clean (0001) facet of Ru, reaction Ru(tmm)(CO)3 → C7H5O3Ru* + H* (by C-H scission; Ru(tmm)(CO)3 = tricarbonyl(trimethylenemethane)ruthenium) at a full inhibitor layer of acetylacetone (enol) (bound by Hacac → C5H7O2* + ½ H2; 2.5 per nm²), lateral cell area: 1.57 nm² by r2SCAN+rVV10 => Bader charge of the reacting Ru atom at the transition state 0.08 e, Bader charge of the reacting C atom at the transition state -0.35 e, Bader charge of the reacting H atom at the transition state -0.01 e